DFT results

crystal & symmetry & theory & result \\
\hline
Mg2RhZn & No. 63 & r²SCAN & elastic stiffness C11 127 GPa; elastic stiffness C12 50.8 GPa; elastic stiffness C13 40.3 GPa; elastic stiffness C22 166 GPa; elastic stiffness C23 63.2 GPa; elastic stiffness C33 161 GPa \\
FeRhF6 & No. 148 & r2SCAN+U & elastic stiffness C15 -5.3 GPa \\
PdPt3Cu2 & No. 164 & r²SCAN & elastic stiffness C11 375 GPa; elastic stiffness C12 162 GPa; elastic stiffness C13 148 GPa; elastic stiffness C33 329 GPa; elastic stiffness C44 51.4 GPa; elastic stiffness C14 -18.7 GPa \\
Sc4TiN4 & I4/m & r²SCAN & elastic stiffness C16 -21.0 GPa \\